1. tetragonal ordered Ge$_{0.5}$Si$_{0.5}$O$_2$ (space group I4$_1$md, tetragonal): DFT-PBE (remark: doubtful: it includes the strain energy of another functional's geometry) heat of formation -2.07 eV per atom
2. potarite (PdHg) (space group P4/mmm): DFT-r2SCAN (remark: doubtful: it includes the strain energy of another functional's geometry) heat of formation -0.16 eV per atom; vs experiment: formation enthalpy -11.3 kcal/mol
3. Cs2AgGaF6 (space group Fm-3m): WC heat of formation -2.41 eV per atom
4. trigonal In$_3$AlGa$_2$N$_6$ (space group P31m, trigonal): PET-OMat-S (machine-learned potential) heat of formation -0.31 eV per atom
5. tetragonal BaEuTi$_2$O$_6$ (space group P4/mmm, tetragonal): DFT-PBEsol heat of formation -3.26 eV per atom
6. orthorhombic PtSn$_4$ (space group Ccce, orthorhombic): DFT-r2SCAN (remark: doubtful: it includes the strain energy of another functional's geometry) heat of formation -0.22 eV per atom
7. monoclinic In$_3$Ga$_2$Al$_3$P$_8$ (space group Cm, monoclinic): DFT-PBEsol heat of formation -0.37 eV per atom
8. tetragonal gadolinium oxyselenide (space group I4/mmm, tetragonal): MACE-MPA-0 (machine-learned potential) heat of formation -3.13 eV per atom
9. Janus PtSSe (space group P3m1, trigonal): DFT-PBE (remark: doubtful: it includes the strain energy of another functional's geometry) heat of formation -0.33 eV per atom
10. monoclinic GaB$_5$As$_6$ (space group Cm, monoclinic): DFT-PBE heat of formation 0.06 eV per atom
11. trigonal Mg$_3$Cd$_3$Te$_5$S (space group P31m, trigonal): DFT (LDA) (remark: doubtful: it includes the strain energy of another functional's geometry) heat of formation -0.63 eV per atom
12. orthorhombic manganese phosphide (space group Pnma, orthorhombic): SevenNet-l3i5 (machine-learned potential) heat of formation -0.66 eV per atom; vs experiment: formation enthalpy -27 kcal/mol, or -0.585 eV/atom (298 K)